Calculated properties

Task: estimate the r2SCAN result for CrAl4 (I4/m, #87) (spins ferromagnetic) (remark: doubtful: it relaxed to a cell whose proportions differ from the given one's by over 8%).
Answer: E_f -0.09 eV atom⁻¹
Experiment gives CrAl4 (ε) a formation enthalpy of -85.9 kJ/mol.

Task: estimate the PBEsol result for Hf3Mo2C2N3 (R3m, #160).
Answer: calculated band-gap energy 0.00 eV